DFT results

At the r2SCAN level, La₄AgPdNi₆As₈ (I-42m, tetragonal) shows an energy of mixing from La2PdNi3As4 and La2AgNi3As4 in the P-4m2 structure of 1.145 meV/atom.